A Ti substitutional on La in orthorhombic lanthanum gallate (1 in 8) was studied in DFT (r2SCAN), where its net spin magnetization integrated over the cell equals 1 μB and its maximum atom-resolved spin moment equals 0.830 μB.
hexagonal Zr2TiAl3 (space group P63/mmc, no. 194) was studied in EAM (force field), where its lowest zone-center optical phonon frequency (negative if imaginary) equals 58.39 cm⁻¹.